DFT results

1. CaTiO3/CaHfO3 superlattice (perovskite structure, (001) orientation), P21 phase, 1/1 stacking of cation planes, no applied stress: HSE06 on r2SCAN+rVV10 geometries (remark: not checked against measurements) calculated bandgap energy 4.18 eV